When CdS (Cmc2$_{1}$, orthorhombic) is calculated with PET-OMAD-S (machine-learned potential), the elastic Debye temperature is 213.2 K. In experiments on CdS (wurtzite, P63mc), the Debye temperature is 215 K (calorimetric, low-temperature limit).
When InAlPAs (Pmm2, orthorhombic) ((001) in-plane biaxial strain of -0.5%) is calculated with PBEsol, the longest distance from Al to its first shell of neighbours is 2.455 Å and the strain normal to the (001) plane is 0.545 %.